DFT results

Compound & Space group & Case & Method & Remark & Result \\
\hline
Cr3Ge & Pm-3n & (100) surface, ending in half a plane of Cr over Cr2Ge & DFT-r2SCAN & - & outward shift δz of outer Cr atoms with respect to mid-slab 0.16 Å \\
orthorhombic O$_{3}$SnSr & Cmcm & N at the O position (N$_{O}$), 8f site at (0, 0.37, 0.55), most favorable growth conditions for the defect & r²SCAN with HSE06 band edges & further charges may be stable & defect formation energy ΔH$_{D}$,q (q = 0, E$_{F}$ = E$_{V}$) 2.91 eV; defect formation energy ΔH$_{D}$,q (q = -1, E$_{F}$ = E$_{V}$) 5.70 eV \\
tetragonal Co$_{8}$O$_{23}$Sr$_{8}$ & I4mm & neutral Sr vacancy (V$_{Sr}$), 8d site (0.25, 0, 0), Sr-rich conditions & r²SCAN+U & - & formation enthalpy 9.41 eV \\
rhombohedral Sn$_{5}$Te$_{6}$ & R$\bar{3}$m & neutral Sn vacancy (V$_{Sn}$), 3a position, fractional coordinates 0, 0, 0, tin-rich environment & r²SCAN+rVV10 & - & formation enthalpy 0.82 eV \\
rhombohedral As$_{2}$Ba$_{3}$O$_{8}$ & R$\bar{3}$m & O vacancy (V$_{O}$), Wyckoff position 18h (0.16, 0.84, 0.57) & r²SCAN with HSE06 band edges & further charges may be stable & (+2/0) charge transition level above the VBM 2.43 eV; (+2/0) charge transition level below the CBM 3.85 eV \\
C30H28CuN8O6S2 & P-1 & (1-11) surface, ending in H (out of C2H2) over H (out of CH), O, half a plane of C4H6, H, C (out of CH), H, H2N, C2H (out of C2H2) and C & r²SCAN+rVV10 & - & E − E$_{VBM}$ of occupied surface states 0.31 eV; scalar surface stress ½ Tr f (positive if tensile) 0.1 N/m \\
cubic Ga$_{7}$Pd$_{3}$ & Im$\bar{3}$m & (100) slab, terminated by half a layer of Ga, with PdGa$_{4}$ beneath & DFT-r2SCAN & - & scalar surface stress ½ Tr f (positive if tensile) 0.2 N/m \\
WC-type TeZr & - & Sn at infinite dilution & DFT-r2SCAN & it replaces Te & ΔH$_{soln}$ (at solute saturation) 0.71 eV; volume change of the host lattice 1.7 Å³ per solute atom \\
cubic ordered In$_{0.875}$Al$_{0.125}$As & F$\bar{4}$3m & Ce at the In position (Ce$_{In}$), Wyckoff position 4a (0, 0, 0) & r²SCAN+rVV10 with HSE06 band edges & - & N$_{unpaired}$ (q = +1) 0.00; N$_{unpaired}$ (q = 0) 1 \\
Sc3RhGa3Ge2 & P-62m & (10-10) surface, ending in Sc over Ge & DFT-r2SCAN & - & work function Φ 3.59 eV \\
Si & - & In–C defect pair (In$_{Si}$–C$_{i}$) & DFT-HSE06 & - & (0/-1) charge transition level above the VBM 0.66 eV; (0/-1) charge transition level below the CBM 0.48 eV \\
tetragonal AgAlTe$_{4}$Zn$_{2}$ & I$\bar{4}$2m & Si at the Al position (Si$_{Al}$) & DFT-HSE06 & further charges may be stable & (+1/-1) charge transition level above the VBM 1.61 eV; (+1/-1) charge transition level below the CBM 0.47 eV \\
Ba5Pt2O9 & P321 & Ba vacancy, site 1a at 0 0 0, in the growth that favours it most & r²SCAN with HSE06 band edges & further charges may be stable & defect formation enthalpy with the Fermi energy at midgap -0.49 eV \\
β-N$_{4}$Si$_{3}$ & - & Ga$_{i}$ migration, charge state +1 & RPA+ on HSE06's orbitals & In this method r2SCAN's two structures are level within 0.03 eV, so they probably aren't its own minimum and saddle, and its own barrier may be higher; this method missed its lab check & activation energy for migration along [0 0 1] 0.03 eV \\
orthorhombic BY & Cmcm & - & r²SCAN+rVV10 & - & exfoliation energy 110.5 meV/Å^2; E$_{exf}$ per atom 313 meV per atom; density of states D(E$_{F}$) of the free-standing layer 0.48 per eV per atom; work function W of the 2D sheet 3.49 eV; net moment μ$_{net}$ of the free-standing layer 0.24 μB per formula unit \\
Zr3Pt4 & R-3 & neutral Pt vacancy, site 3a at 0 0 0, Pt-rich & DFT-r2SCAN & - & defect formation energy (no ionic relaxation) 1.80 eV; Δμ$_{tot}$ 0.0 μB \\